RaBaCu4As4 in #123 was studied in r2SCAN, from the optical spectrum, where its ħω_p (Drude) equals 3.90 eV.
ScS in #194 was studied in r2SCAN meta-GGA, where its density ρ equals 3.58 g/cm³, its crystal binding energy relative to isolated atoms equals 5.51 eV/atom and its N(EF) equals 0.428 per eV per atom. In the lab, ScS (Fm-3m) shows a density of 3.66 g/cm³ (x-ray).